First-principles data

Task: estimate the PBEsol result for cubic LiCo₃C (Pm3̄m, No. 221) (spin-polarized, FM).
Answer: energy of formation 0.03 eV/atom

Task: estimate the PBEsol result for orthorhombic Mg₁₄MoGa (Amm2, No. 38).
Answer: energy of formation 0.09 eV/atom

Q: What does MACE-MPA-0 (machine-learned potential) give for Sc₂ZnO₄ spinel?
A: The energy of formation is -3.06 eV/atom.

Task: estimate the LDA result for orthorhombic HfGeO₄ (Pmmn, No. 59) (remark: doubtful: it includes the strain energy of another functional's geometry).
Answer: energy of formation -2.72 eV/atom